When Cd1 K2 Np3 O12 [P-1, #2] is calculated with r2SCAN+U, the n(Np 5f) per atom summed over filled states is 3.5, the centre of gravity of the occupied Np 5f states with respect to the top of the valence band is -1.89 eV, the n(O 2p) per atom summed over filled states is 4.5 and the centre of gravity of the occupied O 2p states with respect to the top of the valence band is -2.32 eV. When Au1 Ga3 Sr4 [Pmm2, #25] is calculated with DFT-r2SCAN, the n(Au 5d) per atom summed over filled states is 9.7, the centre of gravity of the occupied Au 5d states with respect to the Fermi energy is -4.87 eV, the n(Ga 4s) per atom summed over filled states is 1.5, the centre of gravity of the occupied Ga 4s states with respect to the Fermi energy is -5.97 eV, the n(Ga 4p) per atom summed over filled states is 2.9 and the centre of gravity of the occupied Ga 4p states with respect to the Fermi energy is -1.55 eV. We ran r2SCAN+rVV10 on Bi1 S3 Sb1 [C2/m, #12] and found that its n(Bi 6s) per atom summed over filled states is 1.9, its centre of gravity of the occupied Bi 6s states with respect to the top of the valence band is -10.47 eV, its n(Bi 6p) per atom summed over filled states is 2.2, its n(Sb 5s) per atom summed over filled states is 1.8, its centre of gravity of the occupied Sb 5s states with respect to the top of the valence band is -8.76 eV and its n(Sb 5p) per atom summed over filled states is 2.4. When As2 Ni8 Pt1 [Cm, #8] is calculated with DFT-r2SCAN, the n(Ni 3d) per atom summed over filled states is 8.9, the centre of gravity of the occupied Ni 3d states with respect to the Fermi energy is -1.86 eV, the n(Pt 5d) per atom summed over filled states is 9.1, the centre of gravity of the occupied Pt 5d states with respect to the Fermi energy is -3.57 eV, the n(As 4s) per atom summed over filled states is 1.6 and the centre of gravity of the occupied As 4s states with respect to the Fermi energy is -12.80 eV. When Br6 Cu1 Rb2 Rh1 [P-3m1, #164] is calculated with r2SCAN+rVV10, the n(Rb 4p) per atom summed over filled states is 6.0, the centre of gravity of the occupied Rb 4p states with respect to the top of the valence band is -10.98 eV, the n(Cu 3d) per atom summed over filled states is 9.8, the centre of gravity of the occupied Cu 3d states with respect to the top of the valence band is -0.85 eV, the n(Rh 4d) per atom summed over filled states is 7.8 and the centre of gravity of the occupied Rh 4d states with respect to the top of the valence band is -2.92 eV. We ran DFT-r2SCAN on Er1 N2 P1 [P21/m, #11] and found that its n(Er 5d) per atom summed over filled states is 1.4, its centre of gravity of the occupied Er 5d states with respect to the top of the valence band is -4.54 eV, its n(P 3p) per atom summed over filled states is 2.2, its centre of gravity of the occupied P 3p states with respect to the top of the valence band is -6.55 eV, its n(N 2p) per atom summed over filled states is 4.3 and its centre of gravity of the occupied N 2p states with respect to the top of the valence band is -4.10 eV. We ran DFT-r2SCAN on iron trialuminide (FeAl3) [P42/mnm, #136] and found that its n(Fe 3d) per atom summed over filled states is 7.2, its centre of gravity of the occupied Fe 3d states with respect to the top of the valence band is -1.62 eV, its n(Al 3p) per atom summed over filled states is 2.1 and its centre of gravity of the occupied Al 3p states with respect to the top of the valence band is -3.66 eV. We ran DFT-r2SCAN on Au1 Ga2 Ni2 [P4/mbm, #127] and found that its n(Ga 4p) per atom summed over filled states is 2.5 and its centre of gravity of the occupied Ga 4p states with respect to the Fermi energy is -4.32 eV. When orthorhombic-I zirconia is calculated with DFT-r2SCAN, the n(Zr 4d) per atom summed over filled states is 1.7, the centre of gravity of the occupied Zr 4d states with respect to the top of the valence band is -3.35 eV, the n(O 2p) per atom summed over filled states is 4.9 and the centre of gravity of the occupied O 2p states with respect to the top of the valence band is -2.35 eV. We ran DFT-r2SCAN on Co2 La2 N1 P2 [C2/m, #12] and found that its n(P 3p) per atom summed over filled states is 3.7, its centre of gravity of the occupied P 3p states with respect to the Fermi energy is -3.86 eV, its n(N 2p) per atom summed over filled states is 4.0 and its centre of gravity of the occupied N 2p states with respect to the Fermi energy is -4.22 eV. We ran DFT-r2SCAN on cubic lead zirconate [Pm-3m, #221] and found that its n(O 2p) per atom summed over filled states is 4.9 and its centre of gravity of the occupied O 2p states with respect to the top of the valence band is -1.77 eV. When Ir2 Sn2 Sr3 [Pbcm, #57] is calculated with DFT-r2SCAN, the n(Ir 5d) per atom summed over filled states is 8.5, the centre of gravity of the occupied Ir 5d states with respect to the Fermi energy is -1.93 eV, the n(Sn 5s) per atom summed over filled states is 1.6, the centre of gravity of the occupied Sn 5s states with respect to the Fermi energy is -7.49 eV, the n(Sn 5p) per atom summed over filled states is 3.4 and the centre of gravity of the occupied Sn 5p states with respect to the Fermi energy is -2.29 eV.